β-Si3N4(0001) with 6.0 OH and 6.0 NH per nm², carrying the product of O-H* + Ru(EtCp)(dmpd) → O-Ru(EtCp)* + Hdmpd, reaction Ru(EtCp)* + H2 → RuH(EtCp)* + H* (with that H on an atom that held the fragment), supercell area of 1.50 nm²
functional: r2SCAN+rVV10
remark: the reference surface relaxed to a lower form; the slab has a lower form
partial charge of the reacting O atom at the transition state from Bader analysis: -1.41 e
partial charge of the reacting Ru atom at the transition state from Bader analysis: 0.64 e

amorphous Ta2O5 film surface with an areal OH density of 4.7/nm², reaction [C2H3O2]* + MoCl5 → Cl* + [C2H3O2]MoCl4* at a full inhibitor layer of acetic acid (bound by AcOH + OH* → C2H3O2* + H2O; 3.9 per nm²), less one molecule per cell,, A = 1.27 nm², P = 10 Pa
functional: transition-state theory on HSE06-D3(BJ)//r2SCAN+rVV10
remark: not checked against measurements; a higher saddle may lie on the way; an unconfirmed saddle; in the adsorbed product the ligand only bridges to the surface; one patch of a glass that a learned potential made; other bonds change too; the product can fall back, so it assumes a further step that takes 1 s; the slab has a lower form; with estimated vibrations
log10(net TOF / s⁻¹) at 400 °C, without competing reactions: -2.7
log10(net TOF / s⁻¹) at 550 °C, without competing reactions: -4.2

Co native oxide surface model: wurtzite CoO(0001), 5.7 OH/nm², all bridging, reaction O-H* + Ru(cymene)(chd) → O-Ru(chd)(cymene·H)* (Ru(cymene)(chd) = (1,3-cyclohexadiene)(p-cymene)ruthenium), A = 1.40 nm², P = 10 Pa
functional: transition-state theory on optB88-vdW//r2SCAN+rVV10
remark: r2SCAN+rVV10 missed its lab check on sticking probabilities; a lower path may exist; the product can fall back, so it assumes a further step that takes 1 s; this method nearly closes the oxide's gap; with estimated vibrations
log10(net TOF / s⁻¹) at 150 °C, without competing reactions: -11.0
log10(net TOF / s⁻¹) at 250 °C, without competing reactions: -11.7
log10(net TOF / s⁻¹) at 350 °C, without competing reactions: -12.4
log10(net TOF / s⁻¹) at 450 °C, without competing reactions: -12.9

amorphous SiO2 film surface with an areal OH density of 4.1/nm², tricarbonyl(trimethylenemethane)ruthenium adsorbed on a full inhibitor layer of (dimethylamino)dimethyl(octyl)silane (bound by SiMe2(nOct)(NMe2) + H* → SiC10H23* + C2H7N; 2.8 per nm²), supercell area of 1.45 nm²
functional: rev-vdW-DF2//r2SCAN+rVV10
remark: not checked against measurements; one patch of a glass that a learned potential made; the slab has a lower form
molecular ΔE_ads (negative for binding): -0.69 eV

amorphous HfO2 film surface with an areal OH density of 6.7/nm², reaction MoOCl4 → MoOCl3* + Cl*, A = 1.19 nm², P = 10 Pa
functional: transition-state theory on rev-vdW-DF2//r2SCAN+rVV10
remark: this method missed its lab check on sticking probabilities; a lower path may exist; a proton moves first, over the path's highest saddle; includes a rearrangement of the surface; one patch of a glass that a learned potential made; other bonds change too
log10(net TOF / s⁻¹) at 150 °C, without competing reactions: 1.6
log10(net TOF / s⁻¹) at 250 °C, without competing reactions: 1.2
log10(net TOF / s⁻¹) at 350 °C, without competing reactions: 0.9
log10(net TOF / s⁻¹) at 450 °C, without competing reactions: 0.2

Si0.5Ge0.5(100)-(2×1), with one H on each dimer atom, reaction MoOCl4 → MoCl4* + O*, 1.22 nm² cell
functional: r2SCAN+rVV10
remark: this method missed its lab check on barriers; a higher saddle may lie on the way; one random arrangement of the alloy; other bonds change too
transition-state energy relative to the separated reactants: 0.02 eV

clean W(110), reaction Hf(NMe2)4 → C8H23HfN4* + H* (by C-H scission; Hf(NMe2)4 = tetrakis(dimethylamido)hafnium) at a full inhibitor layer of phenol (bound by phenol → C6H5O* + ½ H2; 2.7 per nm²), A = 1.48 nm², P = 10 Pa
functional: transition-state theory on r2SCAN+rVV10
remark: not checked against measurements; with estimated vibrations
Arrhenius activation energy of the surface reaction starting from the adsorbed state at 250 °C: 0.75 eV
log10 of the forward prefactor in s⁻¹ at 250 °C, with the adsorbed state as the initial state: 8.5
base-10 logarithm of the unimolecular rate constant from the adsorbed state in s⁻¹ at 250 °C: 1.3
decadic logarithm of the reaction probability per incident molecule at 250 °C: -9.0

bare Cu(111), reaction AlHMe2 → AlMe2* + H* (AlHMe2 = hydridodimethylaluminium) at a full inhibitor layer of butanethiol (bound by BuSH → C4H9S* + ½ H2; 6.1 per nm²), less one molecule per cell,, 1.48 nm² cell, gas at 10 Pa
functional: transition-state theory on optB88-vdW//r2SCAN+rVV10
remark: not checked against measurements; assumes that the H is carried off; with estimated vibrations
log10(net TOF / s⁻¹) at 150 °C, without competing reactions: 4.5
log10(net TOF / s⁻¹) at 250 °C, without competing reactions: 4.5
log10(net TOF / s⁻¹) at 350 °C, without competing reactions: 4.4

amorphous Al2O3 surface with an OH density of 7.2 nm⁻² and chemisorbed O-Co(C5H5)* formed when cobaltocene reacts at O-H* and releases CpH, reaction Co(C5H5)* + H2 → CoH(C5H5)* + H* (with that H on an atom that held the fragment), A = 1.11 nm², P = 10 Pa
functional: transition-state theory on r2SCAN+rVV10
remark: not checked against measurements; includes a rearrangement of the surface; one patch of a glass that a learned potential made; the precursor's own reaction is doubtful; the reference surface isn't in its lowest form; the slab has a lower form; with estimated vibrations
log10 of the forward prefactor in s⁻¹ at 250 °C, with the adsorbed state as the initial state: 12.4
base-10 logarithm of the unimolecular rate constant from the adsorbed state in s⁻¹ at 250 °C: 9.1

amorphous WO3, OH coverage 4.1 nm⁻² (native WOx model), reaction O-H* + Ru(EtCp)(dmpd) → O-Ru(EtCp)* + Hdmpd (Ru(EtCp)(dmpd) = (2,4-dimethylpentadienyl)(ethylcyclopentadienyl)ruthenium), A = 1.46 nm², P = 10 Pa
functional: transition-state theory on HSE06-D3(BJ)//r2SCAN+rVV10
remark: r2SCAN+rVV10 missed its lab check on sticking probabilities; a lower path may exist; one patch of a glass that a learned potential made; the saddle may be that of another motion
log10(net TOF / s⁻¹) at 150 °C, without competing reactions: 4.1
log10(net TOF / s⁻¹) at 250 °C, without competing reactions: 4.1
log10(net TOF / s⁻¹) at 350 °C, without competing reactions: 4.0
log10(net TOF / s⁻¹) at 450 °C, without competing reactions: 3.8

H/O/TiN(111) with a full O layer on the next-layer N sites and an H:O ratio of 1:3, H sitting on O, reaction O-H* + Ru(acac)2(CO)2 → O-Ru(acac)(CO)2* + Hacac (Ru(acac)2(CO)2 = bis(acetylacetonato)dicarbonylruthenium), supercell area of 1.62 nm²
functional: r2SCAN+rVV10
remark: not checked against measurements
E(separated products) − E(separated reactants): -0.44 eV
ΔE_rxn (separated reactants → separated products, surface annealed): -0.66 eV

pristine Si–Co–Si trilayer-terminated CoSi2(111), tetrakis(dimethylamido)hafnium adsorbed on a full inhibitor layer of aniline (bound by aniline → C6H6N* + H*; 3.6 per nm²), A = 1.10 nm², P = 10 Pa
functional: transition-state theory on optB88-vdW//r2SCAN+rVV10
remark: not checked against measurements; with estimated vibrations
lg θeq for molecular adsorption at 250 °C, with no reactions considered: -6.4